| compound | space group | theory | computed minimum direct energy gap [eV] | calculated density [g/cm³] | energy relative to competing phases [meV/atom] |
|---|---|---|---|---|---|
| SnGe2Si | I-42d | HSE06 | 1.05 | 4.92 | 43 |